Simulation summary

A C atom (bonded to 3 F and C; one of 2 alike) of intact adsorbed hexafluoroacetylacetone (enol) on bare Cu(111) surface (at a coverage of 1.14/nm²) was studied in PBEsol ΔSCF on r2SCAN+rVV10 geometries (remark: not checked against measurements), where its core-level C 1s binding-energy shift (relative to C bonded to 3 F and C in gaseous Hhfac, a mean over 2 such atoms, after adding the adsorbate-free surface's work function) equals -2.75 eV. A C atom (bonded to H and 2 C, and to Ir of the surface; one of 4 alike) of intact adsorbed benzotriazole on bare Ir(111) surface (at a coverage of 0.98/nm²) was studied in PBEsol ΔSCF on r2SCAN+rVV10 geometries (remark: not checked against measurements), where its core-level C 1s binding-energy shift (relative to C bonded to H and 2 C in gaseous benzotriazole, a mean over 4 such atoms, after adding the adsorbate-free surface's work function) equals -0.55 eV. A C atom (bonded to 3 H and C) of intact adsorbed acetic acid on bare zinc-blende ZnS(110) (at a coverage of 0.82/nm²) was studied in r2SCAN ΔSCF on r2SCAN+rVV10 geometries (remark: not checked against measurements), where its C 1s binding energy minus that of C bonded to 3 H and C in gaseous AcOH equals -0.41 eV, its C 1s BE shift due to initial-state effects (ref. C bound to 3 H and C in AcOH vapour) equals 0.90 eV and its relaxation contribution to the C 1s chemical shift, referenced to carbon bonded to 3 H and one C in the free AcOH molecule equals -1.31 eV. Within PBEsol ΔSCF on r2SCAN geometries, the C-Ti pair (CSi–TiSi) in beta-Si₃N₄ in P6₃/m, #176 (charge 0, atom: C with 4 N at 1.47 to 1.55 Å, part of the defect) (remark: such values missed their lab check) is found to have a C 1s BE shift referenced to the carbon-on-silicon defect with charge 0 of -0.15 eV. Within HSE06 ΔSCF on r2SCAN+rVV10 geometries, a C atom (in C6H17N2OZr; bonded to 3 H and N; C-N 1.44 Å) of the adsorbed product of the step O-Zr(NEtMe)3* + H2O → O-Zr(NEtMe)2(OH)* + HNEtMe (earlier: Zr(NEtMe)4 binds at O-H and loses NEtMe as HNEtMe) on SiO₂(101) (α-cristobalite, single SiOH: 4.9 nm⁻²) (at a coverage of 0.61/nm²) (remark: not checked against measurements; the product may have lower forms) is found to have a C 1s core-level binding-energy shift relative to C bonded to 3 H and N in gaseous Zr(NEtMe)4, averaged over 4 such atoms of -0.10 eV. Within r2SCAN ΔSCF on r2SCAN+rVV10 geometries, a C atom (in C4H10N; bonded to 3 H and C; one of 2 alike) of the adsorbed product of the step SiH2(NEt2)2 → SiH2(NEt2)* + NEt2* on bare wurtzite ZnO(10-10) (coverage 0.75 per nm²) (remark: not checked against measurements; the product may have lower forms) is found to have a shift in C 1s core-electron binding energy from that of C bonded to 3 H and C in gas-phase SiH2(NEt2)2 of -0.40 eV, an initial-state part of the C 1s shift (relative to C bonded to 3 H and C in gaseous SiH2(NEt2)2) of 0.70 eV and a final-state (screening) part of the C 1s shift (relative to C bonded to 3 H and C in gaseous SiH2(NEt2)2) of -1.10 eV. Within PBEsol ΔSCF on r2SCAN+rVV10 geometries, a C atom (in CH4GaO; bonded to 3 H and Ga) of the adsorbed product of the step O-GaMe2* + H2O → O-GaMe(OH)* + CH4 (earlier: GaMe3 binds at O-H and loses Me as CH4) on hydroxylated bixbyite In₂O₃(111) surface with 3.4 bridging OH groups per nm² (at a coverage of 0.56/nm²) (remark: not checked against measurements; the product may have lower forms) is found to have a C 1s XPS chemical shift vs. gas-phase Ga(CH3)3 (C bonded to 3 H and Ga) of -1.17 eV. Within RPBE ΔSCF on r2SCAN+rVV10 geometries, a C atom (bonded to 3 H and C; one of 2 alike) of intact adsorbed HNEt2 on bare Mo(110) surface (at a coverage of 0.89/nm²) (remark: not checked against measurements) is found to have a core-level C 1s binding-energy shift (relative to C bonded to 3 H and C in gaseous HNEt2, after adding the adsorbate-free surface's work function) of -1.02 eV. A C atom (bonded to H and 2 C; C-C 1.37 to 1.46 Å) of intact adsorbed Pt(MeCp)Me3 on structurally distorted (100)-oriented cubic TaN with a bare surface (at a coverage of 0.65/nm²) was studied in PBEsol ΔSCF on r2SCAN+rVV10 geometries (remark: not checked against measurements; the thin slab distorts; the surface is metastable, as it has a lower form; partly dissociated, with a bond stretched by over 18%; the slab is probably too thin, so it may be 0.4 eV off), where its core-level C 1s binding-energy shift (relative to C bonded to H, 2 C and Pt in gaseous Pt(MeCp)Me3, 1.43, 1.43 and 2.33 Å from its heavy neighbours, after adding the adsorbate-free surface's work function) equals -2.29 eV. A C atom (bonded to H and 2 C; one of 3 alike) of intact adsorbed In(acac)3 on hydroxylated alpha-phase Al₂O₃ (0001) with 15.3 × 10¹⁴ bridging OH groups per cm² (at a coverage of 0.73/nm²) was studied in r2SCAN ΔSCF on r2SCAN+rVV10 geometries (remark: not checked against measurements), where its core-level C 1s binding-energy shift (relative to C bonded to H and 2 C in gaseous In(acac)3) equals -0.76 eV, its initial-state part of the C 1s shift (relative to C bonded to H and 2 C in gaseous In(acac)3) equals 0.04 eV and its final-state (screening) part of the C 1s shift (relative to C bonded to H and 2 C in gaseous In(acac)3) equals -0.80 eV. Within PBEsol ΔSCF on r2SCAN+rVV10 geometries, a C atom (bonded to 3 H and Si; one of 2 alike) of intact adsorbed SiMe2Cl2 on OH-terminated amorphous HfO₂ (6.7 OH nm⁻²) (at a coverage of 0.84/nm²) (remark: not checked against measurements; one small patch, and a learned potential made the glass; at best metastable, as a reacted form is lower; a bond of the surface opens) is found to have a core-level C 1s binding-energy shift (relative to C bonded to 3 H and Si in gaseous SiMe2Cl2) of -1.61 eV. Within HSE06 ΔSCF on r2SCAN geometries, Al on Si's site next to P on C's site in 4H-SiC in P63mc (4H polytype, charge 0, on the C site with 4 Si at 1.89 Å and the Si site with 4 C at 1.88 to 1.89 Å, atom: C with 3 Si at 1.85 Å and 1 Al at 1.94 Å, 1.9 Å from the defect) (remark: such values missed their lab check) is found to have a C 1s binding energy shift with respect to the corresponding site in the pristine bulk of -0.68 eV and a C 1s BE shift referenced to the mean over C sites in the pristine host of -0.70 eV. A C atom (in C4H13HfN2O; bonded to 3 H and N; one of 4 alike) of the adsorbed product of the step O-Hf(NMe2)3* + H2O → O-Hf(NMe2)2(OH)* + HNMe2 (earlier: Hf(NMe2)4 binds at O-H and loses NMe2 as HNMe2) on hydroxylated m-ZrO₂(1̄11) slab with 4.5 bridge-bonded OH per nm² of surface (at a coverage of 0.75/nm²) was studied in HSE06 ΔSCF on r2SCAN+rVV10 geometries (remark: not checked against measurements; the product may have lower forms), where its C 1s CLS referenced to C bonded to 3 H and N in free Hf(NMe2)4, average of 8 like atoms equals -0.84 eV. A C atom (in C5H16NSi, which has no bond to the surface; bonded to 3 H and N; C-N 1.48 Å) of reacted SiMe3(NMe2) (turned into C5H16NSi (with H from the slab, with no bond to the surface)) on OH-terminated amorphous Ta₂O₅ (4.7 OH nm⁻²) (at a coverage of 0.79/nm²) was studied in PBEsol ΔSCF on r2SCAN+rVV10 geometries (remark: not checked against measurements; one small patch, and a learned potential made the glass; the surface is metastable, as it has a lower form; other products may be lower), where its ΔEB(C 1s) relative to C bound to one N and 3 H in gaseous (CH3)3SiN(CH3)2 equals 0.72 eV. A C atom (in C6H18HfN3; bonded to 3 H and N; one of 6 alike) of the adsorbed product of the step Si-H* + Hf(NMe2)4 → Si-Hf(NMe2)3* + HNMe2 on dimerized (100) surface of Si₀.₅Ge₀.₅ with (2×1) periodicity and one hydrogen atom adsorbed on each dimer atom (at a coverage of 0.82/nm²) was studied in HSE06 ΔSCF on r2SCAN+rVV10 geometries (remark: not checked against measurements; one random arrangement of the alloy; the product may have lower forms), where its C 1s CLS referenced to C bonded to 3 H and N in free Hf(NMe2)4, average of 8 like atoms equals -0.13 eV. A C atom (bonded to H, 2 C and Hf; one of 5 alike) of intact adsorbed HfCp(NMe2)3 on hydroxylated anatase TiO2(001), with 4.7 terminal OH per nm² (coverage 0.78 per nm²) was studied in r2SCAN ΔSCF on r2SCAN+rVV10 geometries (remark: not checked against measurements; the real surface's full reconstruction is left out; at best metastable, as a reacted form is lower), where its BE(C 1s) − BE(C 1s of C bonded to H, 2 C and Hf in gaseous HfCp(NMe2)3) equals 0.28 eV, its initial-state part of the C 1s shift (relative to C bonded to H, 2 C and Hf in gaseous HfCp(NMe2)3) equals 1.16 eV and its final-state (screening) contribution to the C 1s core-level binding-energy shift relative to C bonded to H, 2 C and Hf in gaseous HfCp(NMe2)3 equals -0.88 eV. Within r2SCAN ΔSCF on r2SCAN+rVV10 geometries, a C atom (bonded to H and 2 C, and to Ni of the surface) of intact adsorbed CpH on clean NiSi(010) surface (indexed in Pnma with b as the shortest axis) (at a coverage of 0.89/nm²) (remark: not checked against measurements; the thin slab distorts; the surface is metastable, as it has a lower form) is found to have a core-level C 1s binding-energy shift (relative to C bonded to H and 2 C in gaseous CpH, 1.35 and 1.46 Å from its heavy neighbours, after adding the adsorbate-free surface's work function) of -1.33 eV, an initial-state part of the C 1s shift (relative to C bonded to H and 2 C in gaseous CpH, 1.35 and 1.46 Å from its heavy neighbours, after adding the adsorbate-free surface's work function) of 1.53 eV and a final-state (screening) part of the C 1s shift (relative to C bonded to H and 2 C in gaseous CpH, 1.35 and 1.46 Å from its heavy neighbours, after adding the adsorbate-free surface's work function) of -2.86 eV. A C atom (in CH3Al; bonded to 3 H and Al) of the adsorbed product of the step O-H* + O-AlMe2* → (O)2AlMe* + CH4 (earlier: AlMe3 monomer binds at O-H and loses Me as CH4) on hydroxylated h-La₂O₃(0001) with 10.0 OH nm⁻² (at a coverage of 0.83/nm²) was studied in HSE06 ΔSCF on r2SCAN+rVV10 geometries (remark: not checked against measurements; one of several forms of this termination; the surface is metastable, as it has a lower form; the product may have lower forms; a little less sure, as it converged slowly), where its shift in C 1s binding energy from that of C bonded to 3 H and Al in gaseous trimethylaluminum (TMA) equals -2.16 eV. Within PBEsol ΔSCF on r2SCAN+rVV10 geometries, a C atom (in CO; bonded to O, and to 2 W of the surface) of the adsorbed product of the step Co(C5H5)(CO)* → Co(C5H5)* + CO* (earlier: CoCp(CO)2 dissociates at its bond to CO) on bare W(110) surface (at a coverage of 0.88/nm²) (remark: not checked against measurements; the product may have lower forms) is found to have a C 1s binding energy shift vs. C bound to O and Co in gaseous CpCo(CO)2 (adsorbate-free surface's work function added) of -2.81 eV. A C atom (bonded to 3 H and In; C-In 2.24 Å; one of 2 alike) of intact adsorbed InMe3 on clean GaN(101̄0) (at a coverage of 1.01/nm²) was studied in HSE06 ΔSCF on r2SCAN+rVV10 geometries (remark: not checked against measurements; at best metastable, as a reacted form is lower), where its C 1s core-level shift (CLS) referenced to C with 3 H and one In as bonded neighbors in the free TMIn molecule equals -1.21 eV. A C atom (bonded to H, C and S, and to Co of the surface; one of 2 alike) of intact adsorbed thiophene on bare Co(0001) surface (at a coverage of 1.19/nm²) was studied in r2SCAN ΔSCF on r2SCAN+rVV10 geometries (remark: not checked against measurements; at best metastable, as a reacted form is lower), where its core-level C 1s binding-energy shift (relative to C bonded to H, C and S in gaseous thiophene, after adding the adsorbate-free surface's work function) equals -1.24 eV, its initial-state part of the C 1s shift (relative to C bonded to H, C and S in gaseous thiophene, after adding the adsorbate-free surface's work function) equals 1.80 eV and its final-state (screening) part of the C 1s shift (relative to C bonded to H, C and S in gaseous thiophene, after adding the adsorbate-free surface's work function) equals -3.04 eV. Within RPBE ΔSCF on r2SCAN+rVV10 geometries, a C atom (in C8H23N2Si; bonded to 2 H, N and C; C-N 1.46 Å, C-C 1.52 Å; one of 2 alike) of reacted SiH2(NEt2)2 (turned into C8H23N2Si (with H from the slab, on Ru)) on ruthenium (0001) bearing a complete H adlayer in the fcc positions (at a coverage of 0.63/nm²) (remark: not checked against measurements; other products may be lower; the hole is probably overscreened in this small cell) is found to have a core-level C 1s binding-energy shift (relative to C bonded to 2 H, N and C in gaseous SiH2(NEt2)2, after adding the adsorbate-free surface's work function) of -0.30 eV. Within PBEsol ΔSCF on r2SCAN+rVV10 geometries, a C atom (bonded to 3 H and N; one of 6 alike) of intact adsorbed HfCp(NMe2)3 on bare CoSi2(111), ending in a Si-Co-Si trilayer (coverage 0.91 per nm²) (remark: not checked against measurements; partly dissociated, with a bond stretched by over 18%) is found to have an EB(C 1s) + Φ(adsorbate-free surface) − EB(C 1s, C bonded to 3 H and N in gas-phase HfCp(NMe2)3) of -0.24 eV. A C atom (in C2H6AlCl; bonded to 3 H and Al; one of 2 alike) of reacted AlMe2Cl (turned into C2H6AlClF (with F from the slab, on Si)) on Si(111) slab with every first-layer Si singly terminated by F (at a coverage of 0.87/nm²) was studied in PBEsol ΔSCF on r2SCAN+rVV10 geometries (remark: not checked against measurements; an idealized termination; other products may be lower), where its C 1s XPS chemical shift vs. gas-phase Al(CH3)2Cl (its C bonded to 3 H and Al) equals -0.84 eV. Within PBEsol ΔSCF on r2SCAN+rVV10 geometries, a C atom (bonded to H and 2 C, and to C of the surface) of intact adsorbed acetylacetone (enol) on bare diamond(100), with symmetric dimers (2×1) (coverage 0.99 per nm²) (remark: not checked against measurements; at best metastable, as a reacted form is lower) is found to have a ΔBE(C 1s) vs. C bonded to H and 2 C in Hacac(g) of 0.11 eV.